Formula	Symmetry	Case	Method	Result
NiPtAg4Cu10	Pm	+1.5% uniaxial strain along [001]	r²SCAN	d_max from Ag to its first coordination shell 2.911 Å; ⟨ε_⊥⟩ -0.399 %
Ag2ZnGa2S5	No. 8	(001)-plane biaxial strain: -0.5%	r²SCAN	d_max from Ag to its first coordination shell 2.555 Å; ε_⊥ (normal to the (001) plane) 0.586 %
Ag2GeSTe2	No. 36	+1.6% uniaxial deformation along [100]	r²SCAN	d_max from Ag to its first coordination shell 2.901 Å; ⟨ε_⊥⟩ -0.602 %
AgCuSe6	No. 12	(100)-plane biaxial strain: -1%	r2SCAN+rVV10	d_max from Ag to its first coordination shell 2.636 Å; ε_⊥ (normal to the (100) plane) 1.151 %
Cu5AuAg2In6Sn2	Fmm2	+1.2% biaxial strain in the (010) plane	r²SCAN	d_max from Ag to its first coordination shell 3.110 Å; ε_⊥ (normal to the (010) plane) -1.319 %
ordered AgCuAl0.5In0.5GaSe2Te2	No. 5	(100)-plane biaxial strain: -1%	r²SCAN	d_max from Ag to its first coordination shell 2.748 Å; ε_⊥ (normal to the (100) plane) 0.818 %
C6H14AgN4O12	P-1	+1% biaxial strain in the (001) plane	r2SCAN+D3(BJ)	d_max from Ag to its first coordination shell 2.186 Å; ε_⊥ (normal to the (001) plane) -0.773 %
Ag2InSeS2	Cc	+1% biaxial strain in the (001) plane	r²SCAN	d_max from Ag to its first coordination shell 2.616 Å; ε_⊥ (normal to the (001) plane) -1.124 %
ScAg5	No. 12	(010)-plane biaxial strain: +2%	r²SCAN	d_max from Ag to its first coordination shell 3.097 Å; ε_⊥ (normal to the (010) plane) -3.097 %
CuAgC4N6	No. 38	(001)-plane biaxial strain: +1%	r²SCAN	d_max from Ag to its first coordination shell 2.034 Å
K4CuAgSbBi	No. 8	+1.5% uniaxial deformation along [001]	r²SCAN	d_max from Ag to its first coordination shell 3.378 Å; ⟨ε_⊥⟩ -0.409 %
Mg2AgF5	No. 63	-	HSE	d_max from Ag to its first coordination shell 2.441 Å
NiAg2CuO4	P2/m	+0.5% biaxial strain in the (001) plane	r²SCAN	d_max from Ag to its first coordination shell 2.085 Å; ε_⊥ (normal to the (001) plane) -0.245 %
Ag5Se2Cl	C2/m	+0.8% biaxial strain in the (001) plane	HSE	d_max from Ag to its first coordination shell 3.479 Å; ε_⊥ (normal to the (001) plane) -1.209 %
Ag2HgSnSe4	No. 31	-	r²SCAN	d_max from Ag to its first coordination shell 2.682 Å
Ag3LaGa2O6	No. 12	-1% uniaxial deformation along [100]	HSE	d_max from Ag to its first coordination shell 2.079 Å; ⟨ε_⊥⟩ 0.257 %